DFT results

compound; symmetry; theory; result
orthorhombic NiCoO(PO4); No. 74; r²SCAN; "D_calc 4.63 g/cm³; signed distance to the hull of all other phases (positive above) 28 meV atom⁻¹; cohesive energy of the solid 5.12 eV atom⁻¹"
orthorhombic Ag4P2O7; No. 42; PET-MAD, harmonic (on a structure that the potential relaxed and DFT didn't); "wavenumber of the lowest-lying q = 0 optical phonon computed with an ML potential (negative for an unstable mode) -7 cm^-1; highest zone-centre mode wavenumber from an ML force field neglecting LO/TO splitting 1039 cm^-1; minimum phonon frequency over cell-doubling q-points with a machine-learned interatomic potential (negative values denote imaginary frequencies) -19 cm^-1; wavenumber of the largest imaginary mode from a machine-learned force field (written as negative, 0 if absent) -19 cm^-1; upper limit of the phonon spectrum predicted by an ML potential 1091 cm^-1"
monoclinic CdS2O7; No. 4; G0W0@r²SCAN; "min. Eg^dir (G0W0, r2SCAN start) 8.09 eV; lowest direct bandgap relative to the fundamental bandgap (one-shot GW from r2SCAN) 0.06 eV"
monoclinic NaCuF4; No. 4; r²SCAN+rVV10; calculated band gap 1.6 eV
monoclinic LiHo(CN2)2; No. 12; r²SCAN+rVV10; bulk modulus B0 75 GPa
cubic Eu3SbBr3; No. 221; r²SCAN; "maximum magnetic moment on an individual atom 6.90 μB; spontaneous magnetization 0.97 T; abs((N_↑ − N_↓)/(N_↑ + N_↓)) at EF 100 %; energy of the lowest non-ferromagnetic order relative to the ferromagnetic state 6 meV per magnetic atom"
cubic Ni4N; No. 221; r²SCAN; volume per atom 10 Å³ per atom
SmAg4In; P63mc; r²SCAN; volume per atom 20 Å³ per atom